First-principles data

* B3 zinc oxide: DFT (r2SCAN) crystal density 5.73 g/cc, energy relative to competing phases 9 meV/atom, E_coh 3.78 eV per atom; vs expt.: ZnO (P63mc): cohesive energy = 173.8 kcal/mol, or 3.768 eV per atom (atomization energy per formula unit); ZnO (hexagonal, P63mc): density = 5606 kg/m³ (293 K)
* NbMgNaO4 (space group C2): DFT (r2SCAN) average volume per atom 13.0 Å³/atom
* PH2Cl (space group P21): r²SCAN+D4 crystal density 1.67 g/cc, energy relative to competing phases 97 meV/atom
* BaNiO2 (space group Pmmm): r²SCAN+U magnetization M 0.00 μB per atom